First-principles data

Q: What does RPBE give for AlIn3N2As2 (P3m1) (remark: doubtful: it includes the strain energy of another functional's geometry)?
A: The alloy formation enthalpy from the P3m1 parent compounds Al2NAs and In2NAs is 102.2 meV atom⁻¹.